First-principles data

BaZn2Si2 [#139], neutral barium vacancy (V_Ba), 25-atom cell by DFT-PBEsol → density of states N(E) averaged over approximately EF ± 0.4 eV 0.267 states/eV per atom
Zr4AlAs [#124], neutral interstitial nitrogen (N_i), 24-atom cell by AM05 → density of states N(E) averaged over approximately EF ± 0.4 eV 0.696 states/eV per atom
Co3Cu5 [#10] by DFT-HSE06 (remark: doubtful: it includes the strain energy of another functional's geometry) → E_f 0.08 eV/atom
RbCu2I3 [#62], (001) surface plane, 16.6 Å film by DFT-HSE06 → calculated VBM–CBM gap 3.59 eV
WCr4 [I4/m] by DFT (LDA) (remark: doubtful: it includes the strain energy of another functional's geometry) → E_f 0.09 eV/atom
LaPdGe2Si, (100) slab, about 11 Å thick (on the ordered crystal's own axes) by DFT-r2SCAN → calculated VBM–CBM gap 0.00 eV
VO2 [Cmcm], (100) surface, 8.4 Å film by DFT-PBEsol → total magnetic moment per atom 0.33 μ_B/atom
Ta5W5Mo2 [#12], neutral tantalum vacancy (V_Ta) (next to 2 Mo, 6 Ta and 6 W), 36-atom cell, from the pure elements by DFT-PBEsol → formation enthalpy 4.42 eV
Ca2Bi2O7 [Imma] by DFT-PBEsol → E_f -1.79 eV/atom
Sn4Ge4SeTe7 [#1], neutral selenium-on-tellurium antisite (Se_Te) (site 3 of 7), 32-atom cell by DFT-r2SCAN → mean radial displacement of the defect's first coordination shell (positive outward) -0.068 Å, displacement d_max of the most displaced host atom 0.151 Å
CmCl3 [#176], (10-10) surface plane, 19.1 Å film by PBEsol+U → total magnetic moment per atom 1.75 μ_B/atom
LiNbO3-type ZnSnO3, copper substituting for tin (Cu_Sn), 1 in 8 by DFT-r2SCAN → cell parameter a 5.240 Å, c 13.97 Å, ⟨d⟩ from the doped site to its 6 NNs 2.013 Å, volume change per atom -1.459 %
Y2ScGa6 [#191], (10-10) surface plane, 6.3 Å film by HISS → density of states N(E) averaged over approximately EF ± 0.2 eV 0.518 states/eV per atom
Ti2Co3Ni [#166], hafnium substituting for titanium (Hf_Ti), 1 in 8 by WC → spin polarisation of the electronic states near the Fermi level -26.06 %, net μ_spin per cell 8.293 μB, largest on-site spin moment 0.921 μB
Y3Ni2CuAl3 [#189], (10-10) surface plane, 18.1 Å film by DFT-HSE06 → density of states N(E) averaged over approximately EF ± 0.2 eV 0.564 states/eV per atom
In3GaSe4 [Pm-3m] by DFT-HSE06 (remark: doubtful) → mixing enthalpy with respect to Fm-3m InSe and Fm-3m GaSe 8.770 meV per atom